DFT results

F substituting for O in antiperovskite Sr3SnO in Pm-3m (1 in 7) was studied in HSE, where its substitution energy E_sub equals 0.57 eV.
Within GGA-PBEsol, Sb_S (site 3 of 3) in Ag2S3Si in P2_1/c (1 out of 12) is found to have a substitution energy E_sub of 1.88 eV.
Within GGA-PBEsol, Ca_K in CuF6K2Ni in I4/mmm (1 out of 6) is found to have a substitution energy E_sub of -2.44 eV.
Within PET-MAD-S 1.6 (machine-learned potential), Ga_Zn (next to 3 S and 1 Te) in Cd2S3TeZn2 in Pm (1 out of 8) is found to have a substitution energy E_sub of 0.96 eV.
Sn substituting for Ti in CuTi2Te4 in I41/amd (1 in 8) was studied in GGA-PBEsol, where its substitution energy E_sub equals 1.17 eV.
B_Si (site 2 of 2) in ordered Ge0.8Si0.2 in Cm (1 out of 6) was studied in HSE (remark: doubtful), where its substitution energy E_sub equals 1.16 eV.
Cl_O in CaCu6O8 in Fm-3m (1 out of 32) was studied in vdW-DF2, where its substitution energy E_sub equals 1.64 eV.
Within r²SCAN, Lu_Y in As2CuY2 in P6_3/mmc (1 out of 12) is found to have a substitution energy E_sub of 0.36 eV.
Bi_Se (site 2 of 3) in PdSe6Ta2 in C2/m (1 out of 18) was studied in r2SCAN+rVV10 (remark: doubtful: it includes the strain energy of another functional's geometry), where its substitution energy E_sub equals 2.11 eV.
As_Ge in ordered Sn0.4Ge0.2Si0.4 in C2/m (1 out of 6) was studied in HSE (remark: doubtful: it includes the strain energy of another functional's geometry), where its substitution energy E_sub equals 0.41 eV.
Within r²SCAN, Mo_Nb (site 1 of 2) in C5Hf2Nb3 in C2/m (1 out of 9) is found to have a substitution energy E_sub of 1.39 eV.
Within LDA, Sn substituting for Ga in AgGa2AsSe2 in I-4m2 (1 in 10) (remark: doubtful: it includes the strain energy of another functional's geometry) is found to have a substitution energy E_sub of 1.14 eV.
Within LDA, P substituting for As in Pd3As in P1 (1 in 8) (remark: doubtful: it includes the strain energy of another functional's geometry) is found to have a substitution energy E_sub of -0.66 eV.
In_Hg in Cd3HgS2Se2 in R3m (1 out of 4) was studied in r2SCAN+D4 (remark: doubtful), where its substitution energy E_sub equals -0.56 eV.
Within PBEsol+D3(BJ), Cl substituting for O in Ba2CdPoO6 in Fm-3m (1 in 24) (remark: doubtful: it includes the strain energy of another functional's geometry) is found to have a substitution energy E_sub of 0.82 eV.
Within r²SCAN, Zn_Mg (site 1 of 2) in CrMg3Pt12 in P4/mmm (1 out of 6) is found to have a substitution energy E_sub of 1.04 eV.